SrIr2SnSb [P4/nmm, no. 129], As-on-Sn substitution, 12.5% As / PBEsol / N(E) within ~0.4 eV of EF 0.565 states/eV per atom
Cu2C3S3 [P-1, no. 2], Si-on-C substitution (site 3 of 3), 1 in 12 / r²SCAN+rVV10 / N(E) within ~0.4 eV of EF 0.218 states/eV per atom
Pt2SnSi2 [P63/mmc, no. 194], As-on-Sn substitution, 1 in 8 / BEEF-vdW / N(E) within ~0.4 eV of EF 0.350 states/eV per atom
Co6AgCu [C2/m], Fe substituting for Co (next to 2 Ag, 8 Co and 2 Cu), 1 in 24 / optB88-vdW / N(E) within ~0.4 eV of EF 1.182 states/eV per atom / electron spin polarization in an energy window around EF -71.19 % / cell spin magnetic moment 39.92 Bohr magnetons / maximum spin magnetic moment on a single atom 2.536 Bohr magnetons
Ti3AlC [C2/m, no. 12] / PBEsol / N(E) within ~0.4 eV of EF 0.666 states/eV per atom
V2NiAu [P4/mmm], neutral V-on-Ni antisite, 32-atom cell / PBEsol / N(E) within ~0.4 eV of EF 1.071 states/eV per atom / electron spin polarization in an energy window around EF 0.03 % / maximum spin magnetic moment on a single atom 0.273 Bohr magnetons
TiSn3S4Te4 [C2] / r²SCAN+SOC / N(E) within ~0.4 eV of EF 0.349 states/eV per atom
AuGa [Pnma, no. 62], Si-on-Ga substitution, 12.5% Si / TPSS / N(E) within ~0.4 eV of EF 0.270 states/eV per atom